Computed values

1. Si2ON2 (Cmc21), C on Si's site: DD-RSH-CAM (remark: this charge state isn't settled) nearest-neighbour C–O distance, charge state +2 1.32 Å, distance of the C atom from the lattice site, charge +2 0.51 Å, nearest-neighbour C–N distance, charge state +1 1.37 Å, distance of the C atom from the lattice site, charge +1 0.71 Å, nearest-neighbour C–O distance, charge state 0 1.43 Å, distance of the C atom from the lattice site, charge 0 0.09 Å
2. wurtzite beryllium monoxide, C on the O site: DFT (r2SCAN) (remark: this charge state isn't settled) nearest-neighbour C–O distance, charge state +6 1.41 Å, distance of the C atom from the lattice site, charge +6 1.61 Å, nearest-neighbour C–O distance, charge state +4 1.31 Å, distance of the C atom from the lattice site, charge +4 1.53 Å, nearest-neighbour C–O distance, charge state +3 1.27 Å, distance of the C atom from the lattice site, charge +3 0.75 Å
3. rhombohedral yttrium oxide fluoride, C on the O site: DFT (r2SCAN) nearest-neighbour C–O distance, charge state +1 1.45 Å, distance of the C atom from the lattice site, charge +1 0.39 Å
4. tetragonal zirconium(IV) oxide, C on the Zr site: DFT (r2SCAN) nearest-neighbour C–O distance, charge state -4 1.42 Å, distance of the C atom from the lattice site, charge -4 2.16 Å
5. hafnium(IV) oxide (Pca2<sub>1</sub>, no. 29), C interstitial: hybrid DFT (HSE06) nearest-neighbour C–O distance, charge state +4 1.27 Å, nearest-neighbour C–O distance, charge state +2 1.27 Å, nearest-neighbour C–O distance, charge state +1 1.34 Å, nearest-neighbour C–O distance, charge state 0 1.30 Å, nearest-neighbour C–O distance, charge state -1 1.38 Å, nearest-neighbour C–O distance, charge state -2 1.46 Å
6. ferroelectric lithium metatantalate, C on the O site: DFT (r2SCAN) nearest-neighbour C–O distance, charge state +4 1.30 Å, distance of the C atom from the lattice site, charge +4 1.65 Å, nearest-neighbour C–Ta distance, charge state -2 1.89 Å, distance of the C atom from the lattice site, charge -2 0.11 Å
7. rutile TiO2 (P42/mnm), C on Ti's site: DFT (r2SCAN) nearest-neighbour C–O distance, charge state +4 1.30 Å, distance of the C atom from the lattice site, charge +4 1.11 Å, nearest-neighbour C–O distance, charge state 0 1.29 Å, distance of the C atom from the lattice site, charge 0 1.12 Å
8. alpha-quartz silicon(IV) oxide (P3<sub>2</sub>21, no. 154), C on the O site: hybrid DFT (HSE06) (remark: this charge state isn't settled) nearest-neighbour C–O distance, charge state +4 1.11 Å, distance of the C atom from the lattice site, charge +4 0.90 Å, nearest-neighbour C–O distance, charge state +2 1.26 Å, distance of the C atom from the lattice site, charge +2 0.63 Å, nearest-neighbour C–Si distance, charge state 0 1.79 Å, distance of the C atom from the lattice site, charge 0 0.09 Å